DFT-PBE run on Heusler InPd2Er (remark: 4f moments left out) finished: net magnetization = 0.00 μB per atom
r2SCAN+rVV10 run on PbCsAs (C2/m) finished: net magnetization = 0.00 μB per atom
r2SCAN+rVV10 run on LaPb2F7 (R-3m) finished: net magnetization = 0.00 μB per atom
DFT-r2SCAN run on Al2GeO5 (C2/c) finished: net magnetization = 0.00 μB per atom
DFT-HSE06 run on Fe4Rb2Se3S3 (Pm) finished: net magnetization = 0.00 μB per atom
HSEsol run on tetragonal germanium disulphide (I-42d) finished: net magnetization = 0.00 μB per atom
r2SCAN+rVV10 run on VCaP2Se6 (P2/c) finished: net magnetization = 0.00 μB per atom
r2SCAN+U run on Fe3ZnO6 (R3) finished: net magnetization = 0.00 μB per atom
DFT-r2SCAN run on V3SiN (Cmcm) finished: net magnetization = 0.00 μB per atom
DFT-HSE06 run on ferric fluoride (FeF3) (Im-3) finished: net magnetization = 0.00 μB per atom
DFT-PBE run on Cu3O4 (P2_1/c) finished: net magnetization = 0.10 μB per atom
DFT-PBE run on Y2H3 (R-3m) finished: net magnetization = 0.00 μB per atom
DFT-r2SCAN run on SnThF6 (P3) finished: net magnetization = 0.00 μB per atom
DFT-r2SCAN run on Si3CON2 (Pmc21) finished: net magnetization = 0.00 μB per atom
r2SCAN+rVV10 run on OsO2F (Cc) finished: net magnetization = 0.00 μB per atom
DFT-PBE run on U2LaTe6 (Immm) finished: net magnetization = 0.00 μB per atom
r2SCANh run on lithium persulfide (Li2S2) (I4/mcm) finished: net magnetization = 0.00 μB per atom
DFT-r2SCAN run on CdAu2F8 (I4/m) finished: net magnetization = 0.00 μB per atom
r2SCAN+U+rVV10 run on indium trifluoride (InF3) (R-3c) finished: net magnetization = 0.00 μB per atom
DFT-r2SCAN run on Zr2NH (P3m1) finished: net magnetization = 0.00 μB per atom
DFT-r2SCAN run on Ni2MnGe (Pmma) finished: net magnetization = 1.16 μB per atom
r2SCAN+rVV10 run on rubidium metaperiodate (RbIO4) (I4_1/a) finished: net magnetization = 0.00 μB per atom
r2SCAN+rVV10 run on ZnBeMgAs2 (P3m1) finished: net magnetization = 0.00 μB per atom
DFT-r2SCAN run on Al2Pa (Fd-3m) finished: net magnetization = 0.00 μB per atom
DFT-r2SCAN run on InSnTe (R-3m) finished: net magnetization = 0.00 μB per atom
r2SCAN+rVV10 run on SrBr2·H2O (Pnma) finished: net magnetization = 0.00 μB per atom
DFT-PBEsol run on Ba2Ag9Al8 (R-3m) finished: net magnetization = 0.00 μB per atom
DFT-r2SCAN run on Zr4RuB2As (I4/mcm) (remark: the magnetic order is undecided) finished: net magnetization = 0.00 μB per atom
r2SCAN+U run on Sr2NiWO6 (P2) finished: net magnetization = 0.00 μB per atom
DFT-r2SCAN run on Mg2SeO6Te (Pmn2_1) finished: net magnetization = 0.00 μB per atom
DFT-r2SCAN run on CuAgNaF6 (C2/c) finished: net magnetization = 0.11 μB per atom
r2SCAN+rVV10 run on Ba(OH)Cl·2H2O (P4/nmm) finished: net magnetization = 0.00 μB per atom